Calculated properties

## a free-standing (110) film of 10 cation layers cut from zinc blende (F-43m) GaN, indexed on a 4.5 × 4.5 × 4.5 Å cell, 2×2 cell, with 6 H2O taken up on each face per 57 Å² cell
r2SCAN+rVV10 results
remark: not checked against measurements
formation energy from bulk wurtzite (P63mc) and free H<sub>2</sub>O molecules at 0 K: -178.1 meV per cation
bulk energy of the source polymorph relative to wurtzite (P63mc): 13.6 meV per cation

## clean nickel (111) surface, ordered monolayer of the thiol C10H5F17S (R-SH → RS* + ½ H2, R = 1H,1H,2H,2H-perfluorodecyl), packing density 3.21 molecules/nm², 1 per supercell
rev-vdW-DF2 results
remark: this kind of calculation missed its lab check
film thickness from the topmost atom of the uncoated substrate to the topmost atom of the monolayer, ignoring hydrogen: 12.3 Å

## intermediate in the oxidative addition reaction Ru(CO)<sub>3</sub> + GeH<sub>4</sub> → RuH(GeH<sub>3</sub>)(CO)<sub>3</sub> in the gas phase, spin multiplicity 1, containing both the breaking and the forming bonds
ωB97X-D3(BJ) (ωB97X-V for some structures) results
ΔS with respect to the free reactants at 298 K and 1 bar: -152.8 J/(mol K)

## luzonite Ga<sub>0.75</sub>Al<sub>0.25</sub>As, H interstitial, atomically ordered alloy
HSE06 results
remark: a lower state may be missing
charge-state transition level (+/-) referenced to the VBM: 0.90 eV
charge-state transition level (+/-) under the CBM: 0.77 eV

## indium gallium oxide (amorphous, 3 In per 1 Ga), Ga atom (neighbours O at 1.78, 1.83 and 1.87 Å; nearest metal Ga at 3.00 Å; 1.4 Å from the defect) with the most spin in its sphere at an O vacancy with one H 3.9 Å away (charge 0; as H on metal; the missing O was bonded to 1 In and 2 Ga; the metals nearest to the vacant site are Ga at 1.4 Å, In at 2.2 Å, In at 2.5 Å, In at 2.6 Å and In at 3.6 Å)
HSE06 on r2SCAN geometries results
remark: not checked against measurements; a learned potential made the glass; this method's Ga and In couplings were 30 to 70% too small in two measured radicals; the isotropic part lacks core polarization; this form is never the stable one in HSE06
⁶⁹Ga isotropic hyperfine coupling constant: 1127 MHz
⁶⁹Ga hyperfine tensor principal component with the smallest absolute value: 1060 MHz
intermediate-magnitude principal component of the gallium-69 hyperfine interaction: 1064 MHz
largest-magnitude ⁶⁹Ga A-tensor principal component: 1257 MHz

## Si(100)-(2×1) with 0.5 ML NH<sub>2</sub> and 0.5 ML H (one of each on every dimer, NH<sub>2</sub> all on one side of the row), band of the Si-N stretch of NH bonded to Mo and Si (mixed with the Mo-N stretch of NH bonded to Mo and Si; the higher in wavenumber of 2 such; one mode per cell) at the reacting site after the step N-H* + MoO2Cl2 → N-MoO2Cl* + HCl, simulation cell of 1.2 nm²
GGA-PBEsol results
remark: not checked against measurements; the product may have lower forms; rough, from few k-points
in-plane IR intensity per cell (x + y): 320 km/mol

## wurtzite GaN co-doped with Sr (8.33% of cation sites) and Zr (8.33% of cation sites), 0 GPa, Ga<sub>40</sub>Sr<sub>4</sub>Zr<sub>4</sub>N<sub>48</sub> quasirandom supercell, single configuration
LDA results
remark: the same calculation in r2SCAN+rVV10 missed its lab check
ordinary component of the high-frequency dielectric tensor, E ⊥ c: 6.26
out-of-plane optical dielectric constant (parallel to c): 6.46

## the aqueous cleavage of the Si-Ge bond of SiH3-GeH3 (a cluster model of SiGe) by OH⁻ with N(CH3)4⁺, 3 further explicit waters, etchant at 1 mol/L, its parts already together, associative path
PBE0-D3(BJ)/SMD//B3LYP-D4 results
remark: this method missed its lab check; ωB97M-V's barriers for Ge and SiGe are far above those from measured etch rates
ΔG‡(25 °C, largest rise from reactants or any earlier minimum): 47.8 kJ mol⁻¹
log10 k (Eyring, per bond, k in s⁻¹, 25 °C, 1 M preassociated etchant): 4.4